[r2SCAN+U] Ba2MnNbO6 (space group Pnma): Ba-site V_zz = 2.47 ×10²¹ V/m², asymmetry parameter of the electric field gradient at Ba = 0.69, magnitude of the Ba quadrupole coupling constant = 14.1 MHz, Ba NQR frequency ν_NQR (highest line) = 7.60 MHz, Mn-site V_zz = -2.74 ×10²¹ V/m², asymmetry parameter of the electric field gradient at Mn = 0.30
[r²SCAN] Mg₅In (space group P6̄2m): product of resistivity and electron mean free path along the least favourable axis = 10.5 ×10⁻¹⁶ Ω m²
[r²SCAN] Ba₃ScZn₄ (space group P4/mmm): volume per atom = 29 Å^3/atom
[r²SCAN] Ti₄Ni₃Pd (space group R3̄m): ε′(633 nm) = 2.6, optical dielectric constant (imaginary part, 633 nm) = 11
[r2SCAN+rVV10] Cs₂US₂Cl₄ (space group C2/m): sulfur 3p band centre (filled states only, valence band top at zero) = -0.75 eV, Cl 3p PDOS per atom integrated over occupied states = 5.4, chlorine 3p band centre (filled states only, valence band top at zero) = -2.25 eV
[r2SCAN+rVV10] NbBSe (space group R3̄m): 11 component of the elastic stiffness tensor in Voigt notation = 284 GPa, 12 component of the elastic stiffness tensor in Voigt notation = 59.9 GPa, 13 component of the elastic stiffness tensor in Voigt notation = 18.7 GPa, 33 component of the elastic stiffness tensor in Voigt notation = 76.8 GPa, 44 component of the elastic stiffness tensor in Voigt notation = 19.8 GPa, 14 component of the elastic stiffness tensor in Voigt notation = 1.2 GPa
[r²SCAN] hexagonal ReB₂: product of resistivity and electron mean free path along the least favourable axis = 17.7 ×10⁻¹⁶ Ω m²
[r2SCAN+rVV10] C₁₀H₁₆ClN₂S₄Sb (space group P1̄): energy above hull (E_hull) = 138 meV/atom, crystal binding energy relative to isolated atoms = 4.28 eV per atom, density = 1.97 g/cm^3, SOC-corrected formation energy = -0.151 eV per atom
[r²SCAN] ThTa2O7 (space group C2/m): energy above hull (E_hull) = 0.0 meV/atom, crystal binding energy relative to isolated atoms = 7.61 eV per atom, density = 9.37 g/cm^3, SOC-corrected formation energy = -3.435 eV per atom
[r2SCAN+rVV10] C₁₄H₁₄N₄O₆ (space group P1̄): CBM effective mass = 4.20 m_e
[r²SCAN] Ni2ZnGe (space group Fm-3m): imaginary part of the interband dielectric function at 0.5 eV = 6.1, imaginary part of the interband dielectric function at 0.75 eV = 2.6, imaginary part of the interband dielectric function at 1 eV = 2.7, imaginary part of the interband dielectric function at 1.25 eV = 4.5, imaginary part of the interband dielectric function at 1.5 eV = 5.9, imaginary part of the interband dielectric function at 2 eV = 8.8
[HSE] ordered Sc₂Te₂.₅Se₀.₅ (space group C2/m): calculated energy gap including spin-orbit interaction = 0.00 eV